amorphous In-Zn-O with In:Zn = 2:1, In atom (bonded to 6 O; to 5 O without the defect; 3.55 Å from the defect) at an O vacancy with one H 2.8 Å away (charge -1; as H on metal; the missing O was bonded to 3 In; the metals nearest to the vacant site are In at 1.4 Å, Zn at 2.0 Å, Zn at 2.4 Å, In at 2.5 Å and Zn at 3.2 Å)
functional: HSE06 on r2SCAN geometries
remark: such values missed their lab check, which had only other elements; a learned potential made the glass; the structure isn't a minimum in HSE06; it may ionize in a larger cell; metals trap two of the electrons, and in HSE06 such forms are almost never as stable as charge +1
quadrupole coupling C_Q of ¹¹⁵In: -113 MHz

amorphous In-Ga-O with In:Ga = 2:1, In atom (bonded to 5 O; 3.98 Å from the defect) at an O vacancy (charge 0; the missing O was bonded to 2 In and 1 Ga; nearest metals Ga at 1.5 Å, In at 1.9 Å, In at 2.4 Å, In at 3.2 Å and Ga at 3.3 Å)
functional: r²SCAN
remark: such values missed their lab check, which had only other elements; a learned potential made the glass; the sign means little, as η is near 1
quadrupole coupling C_Q of ¹¹⁵In: 303 MHz
field-gradient asymmetry η: 0.92

amorphous In-Ga-Zn oxide (In:Ga:Zn = 1:4:1), In atom (bonded to 6 O; 3.63 Å from the defect) at an O vacancy (charge 0; the missing O was bonded to 3 In and 1 Ga; nearest metals Ga at 1.6 Å, In at 1.8 Å, In at 2.6 Å, In at 2.7 Å and Ga at 3.2 Å)
functional: HSE06 on r2SCAN geometries
remark: such values missed their lab check, which had only other elements; a learned potential made the glass
quadrupole coupling C_Q of ¹¹⁵In: -192 MHz

amorphous In-Zn-O with In:Zn = 5:1, In atom (bonded to 5 O at 2.05 to 2.18 Å), sample 5, generated by quenching, no defect introduced
functional: HSE06 on r2SCAN geometries
remark: such values missed their lab check, which had only other elements; a learned potential made the glass
quadrupole coupling C_Q of ¹¹⁵In: 202 MHz

amorphous In-Zn-O with In:Zn = 1:2, In atom (bonded to 5 O at 2.07 to 2.28 Å) (the lower in coupling of 2 such), sample 6, generated by quenching, no defect introduced
functional: r²SCAN
remark: such values missed their lab check, which had only other elements; a learned potential made the glass
quadrupole coupling C_Q of ¹¹⁵In: -193 MHz
field-gradient asymmetry η: 0.88

amorphous In-Zn-O with In:Zn = 1:3, In atom (bonded to 6 O at 2.09 to 2.37 Å), sample 6, generated by quenching, no defect introduced
functional: HSE06 on r2SCAN geometries
remark: such values missed their lab check, which had only other elements; a learned potential made the glass; the sign means little, as η is near 1
quadrupole coupling C_Q of ¹¹⁵In: 241 MHz

amorphous In-Ga-Zn oxide (In:Ga:Zn = 3:2:1), In atom (bonded to 5 O; to 6 O without the defect; 2.77 Å from the defect) at an O vacancy holding two H (charge 0; as two H on metals; the missing O was bonded to 2 In, 1 Ga and 1 Zn; nearest metals Zn at 1.7 Å, Ga at 2.0 Å, In at 2.8 Å, In at 2.8 Å and In at 3.2 Å)
functional: HSE06 on r2SCAN geometries
remark: such values missed their lab check, which had only other elements; a learned potential made the glass; includes a lasting rearrangement of the glass; the sign means little, as η is near 1
quadrupole coupling C_Q of ¹¹⁵In: 212 MHz

amorphous indium gallium zinc oxide with an atomic ratio of In:Ga:Zn = 2:3:1, In atom (bonded to 6 O; 2.77 Å from the defect) at interstitial H (charge -1; as a hydroxyl; nearest metals Ga at 2.3 Å, Ga at 2.4 Å, In at 2.7 Å, In at 2.8 Å and In at 3.0 Å)
functional: LAK on r2SCAN geometries
remark: such values missed their lab check, which had only other elements; a learned potential made the glass; metals trap two of the electrons, and in HSE06 such forms are almost never as stable as charge +1; includes a lasting rearrangement of the glass
quadrupole coupling C_Q of ¹¹⁵In: -193 MHz

amorphous In2O3, In atom (bonded to 5 O; 3.43 Å from the defect) at interstitial H (charge -1; as H on metal; nearest metals In at 1.9 Å, In at 2.7 Å, In at 2.9 Å, In at 3.1 Å and In at 3.2 Å)
functional: HSE06 on r2SCAN geometries
remark: such values missed their lab check, which had only other elements; a learned potential made the glass; usually not the lowest form at this charge
quadrupole coupling C_Q of ¹¹⁵In: -169 MHz

amorphous In-Ga oxide (In:Ga = 1:1), In atom (bonded to 6 O at 2.07 to 2.45 Å), defect-free, quenched sample 7
functional: HSE06 on r2SCAN geometries
remark: such values missed their lab check, which had only other elements; a learned potential made the glass
quadrupole coupling C_Q of ¹¹⁵In: 218 MHz

amorphous InGaZnO4 (a-InGaZnO4), In atom (bonded to 5 O; 3.93 Å from the defect) at an O vacancy with one H 2.3 Å away (charge -1; as H on metal; the missing O was bonded to 1 In and 2 Ga; the metals nearest to the vacant site are Ga at 1.5 Å, Zn at 1.6 Å, Zn at 2.3 Å, Ga at 2.5 Å and Ga at 3.0 Å)
functional: r²SCAN
remark: such values missed their lab check, which had only other elements; a learned potential made the glass; metals trap two of the electrons, and in HSE06 such forms are almost never as stable as charge +1
quadrupole coupling C_Q of ¹¹⁵In: 210 MHz
field-gradient asymmetry η: 0.62

amorphous In-Ga-Zn oxide (In:Ga:Zn = 5:1:3), In atom (neighbours O at 2.09, 2.18, 2.27, 2.28 and 2.38 Å; H at 1.79 Å; nearest metal Zn at 2.95 Å; 1.79 Å from the defect) at an O vacancy with one H 3.0 Å away (charge -1; as H on metal; the missing O was bonded to 1 Ga and 2 Zn; the metals nearest to the vacant site are Ga at 1.6 Å, Zn at 1.7 Å, Zn at 2.0 Å, Zn at 3.0 Å and Zn at 3.2 Å)
functional: LAK on r2SCAN geometries
remark: such values missed their lab check, which had only other elements; a learned potential made the glass; it may ionize in a larger cell; metals trap two of the electrons, and in HSE06 such forms are almost never as stable as charge +1
quadrupole coupling C_Q of ¹¹⁵In: -335 MHz
field-gradient asymmetry η: 0.59

amorphous In-Ga-O with In:Ga = 1:2, In atom (bonded to 7 O; 3.45 Å from the defect) at an O vacancy holding two H (charge +2; as one H on metal and a hydroxyl; the missing O was bonded to 2 Ga; nearest metals Ga at 1.8 Å, Ga at 2.0 Å, Ga at 2.7 Å, In at 3.3 Å and In at 3.5 Å)
functional: r²SCAN
remark: such values missed their lab check, which had only other elements; a learned potential made the glass
quadrupole coupling C_Q of ¹¹⁵In: -91 MHz
field-gradient asymmetry η: 0.23

amorphous In-Ga-Zn oxide (In:Ga:Zn = 4:1:1), In atom (bonded to 5 O; to 6 O without the defect; 2.59 Å from the defect) at an O vacancy (charge 0; the missing O was bonded to 2 In, 1 Ga and 1 Zn; nearest metals Zn at 1.7 Å, Ga at 2.0 Å, In at 2.4 Å, In at 2.6 Å and Ga at 3.2 Å)
functional: r²SCAN
remark: such values missed their lab check, which had only other elements; a learned potential made the glass; the sign means little, as η is near 1
quadrupole coupling C_Q of ¹¹⁵In: 250 MHz
field-gradient asymmetry η: 0.95

amorphous In-Ga-Zn oxide (In:Ga:Zn = 1:2:1), In atom (bonded to 4 O; to 5 O without the defect; 2.23 Å from the defect) at an O vacancy (charge 0; the missing O was bonded to 2 In and 1 Ga; nearest metals Zn at 1.5 Å, Ga at 1.8 Å, In at 2.2 Å, In at 2.4 Å and In at 3.7 Å)
functional: LAK on r2SCAN geometries
remark: such values missed their lab check, which had only other elements; a learned potential made the glass
quadrupole coupling C_Q of ¹¹⁵In: -247 MHz

amorphous indium gallium zinc oxide with an atomic ratio of In:Ga:Zn = 3:1:1, In atom (bonded to 5 O at 2.06 to 2.17 Å), sample 5, generated by quenching, no defect introduced
functional: HSE06 on r2SCAN geometries
remark: such values missed their lab check, which had only other elements; a learned potential made the glass; the sign means little, as η is near 1
quadrupole coupling C_Q of ¹¹⁵In: -193 MHz